DFT results

With GGA-PBEsol, we obtain for W_Cu (site 2 of 2) in famatinite-type Cu3AsSe4 (1-in-12 replacement) a DOS within ~0.4 eV of EF of 0.389 states/eV per atom.
With MEAM (force field), we obtain for orthorhombic Pd5Fe [Cmmm] a min. optical phonon freq. at Γ (imag. as negative) of 105.7 1/cm.
Calculations on V_Sc^{0} in monoclinic Au4Sc [C2/m] (30-atom host supercell) with HISS (remark: doubtful: the average over energy may be far from the value at the Fermi level itself, and can even change the other way) yield a DOS within ~0.4 eV of EF of 0.272 states/eV per atom.
With r²SCAN, we obtain for the (001) surface plane of orthorhombic BiSc5Se4 [Immm] (9.7-Å-thick slab) a DOS within ~0.2 eV of EF of 0.667 states/eV per atom.
With r²SCAN, we obtain for Sb_Mo in hexagonal MoNbCN [P-6m2] (1-in-8 replacement) a length of lattice vector a of 2.992 Å, a c lattice constant of 11.40 Å, an average bond length at the dopant site (6 nearest neighbors) of 2.340 Å and a per-atom volume change ΔV/V0 of 3.039 %.
Calculations on a (001) film of Sc3Ir2Ga4 (about 14 Å thick (on the ordered crystal's own axes), with Pb for the outermost Ga) with rev-vdW-DF2 yield a DOS within ~0.2 eV of EF of 0.421 states/eV per atom.
Calculations on monoclinic ZnCdMg4O6 [C2/m] with r²SCAN+D4 yield a calculated largest gap near EF of 3.263 eV and a calculated energy gap between occupied and unoccupied states of 3.263 eV.
With HSE, we obtain for V_Se^{0} (site 1 of 7) in trigonal Zn2Cd6SSe7 [P3m1] (48-atom host supercell) a mean outward displacement of first-shell atoms from the defect site of 0.045 Å and a maximum change in position of a host atom of 0.760 Å.
With GGA-PBEsol, we obtain for orthorhombic ZnCd2MgO4 [Cmmm] an average volume per atom of 12 A^3/atom.
Calculations on Ga_Fe in cubic FeBaO3 [Pm-3m] (1-in-7 replacement) with r²SCAN+rVV10 yield a DOS within ~0.4 eV of EF of 0.198 states/eV per atom, a spin polarization P close to the Fermi level of 3.69 %, a net spin magnetisation per cell of 23.02 Bohr magnetons and a largest on-site spin moment of 3.147 Bohr magnetons.
Calculations on Cu_Nb^{0} in tetragonal AlCuNb [I4mm] (27-atom host supercell) with GGA-PBEsol yield a DOS within ~0.4 eV of EF of 0.431 states/eV per atom.
Calculations on Al_As^{0} (site 4 of 4) in trigonal Al3GaAs4 [P3m1] (32-atom host supercell) with LDA (remark: doubtful) yield a net spin magnetisation per cell of 0.000 Bohr magnetons.
Calculations on P_Sb^{0} in trigonal Al6P2As3Sb [P3m1] (48-atom host supercell) with AM05 yield a calculated largest gap near EF of 0.850 eV and a calculated energy gap between occupied and unoccupied states of 0.850 eV.
Calculations on Ba_Sr in tetragonal CrCuSrAs2 [I-4m2] (1-in-5 replacement) with r²SCAN yield an energy of substitution of -0.2 eV.
With r²SCAN+rVV10, we obtain for triclinic Ge4Bi2TaNbO12 [P1] (remark: doubtful: it includes the strain energy of another functional's geometry) a formation energy from the elements of -1.8 eV atom⁻¹.
With BEEF-vdW, we obtain for the (100) surface plane of tetragonal AlIn4As5 [I-4] (19.0-Å-thick slab) (remark: doubtful: it includes the strain energy of another functional's geometry) a surface energy per unit area of 0.7 J/m^2.